rhodonite (MnSiO3) by r2SCAN+U (remark: the magnetic order is undecided) -> net spin moment 0.2 μB per atom
Cu9Be4AuSi4B2S20 (I-4), element: Au by r2SCAN, harmonic -> one-dimensional root-mean-square displacement of gold at 298 K from r2SCAN 0.170 Å
corundum-type V2O3 (11-20) (R-3c) by r2SCAN -> work function 4.3 eV; vs experiment: V2O3 (R-3c): work function = 4.9 eV (average for clean surface)
Ag2GaAlO4 (P-3m1) by r2SCAN -> theoretical density 6.79 g/cm^3, energy relative to the most stable decomposition products 9 meV/atom, atomization energy per atom 4.72 eV per atom
Sr2ZnAs2 (Ibam), (011) surface by r2SCAN+rVV10 -> E_surf 0.8 J/m²
Ti4O5N2 (10-2) (P-1) by r2SCAN -> E_surf 1.0 J/m²
Sn2Ta2O7 (Fd-3m) by HSEsol -> computed electronic band gap 2.3 eV
LuCu6Sc2In3O12 (P-31m), temperature: 300, grain: 50 by Boltzmann equation in PET-MAD, on a structure that the potential relaxed and DFT didn't -> average lattice thermal conductivity at 300 K from the Boltzmann transport equation with a machine-learned potential 10.29 W/(m K), BTE-calculated κ_latt in the direction of easiest heat flow at 300 K (ML interatomic potential) 10.77 W/(m K), lowest principal lattice thermal conductivity (LTC) at 300 K from a phonon BTE calculation with a machine learning potential (MLP) 9.35 W/(m K), ratio of largest to smallest principal lattice thermal conductivity at 300 K from the phonon Boltzmann equation with a machine-learnt potential 1.15, average isotopically pure lattice thermal conductivity at 300 K (BTE, machine-learning potential) 10.43 W/(m K), mean relative phonon linewidth at 300 K (BTE, machine-learning potential) 1.45 %
Pt6AlSn (Fm-3m) by r2SCAN -> volume 16 Å^3/atom
Mn2Si (P4/nmm) by r2SCAN -> shear modulus 60 GPa, E-modulus 153 GPa
BiAsO3 (Pc) by r2SCAN+D4 (remark: without LO-TO splitting) -> highest optical phonon frequency at Γ 740 cm-1
VO2F (Pbam) by r2SCAN+U -> volume 14 Å^3/atom